Simulation summary

Crystal; Space group; System; Functional; Remark; Highest zone-center phonon frequency [cm-1]
L10 AuCu; P4/mmm; +2% uniaxial strain along [110], other dimensions held; r2SCAN; without LO-TO splitting; 183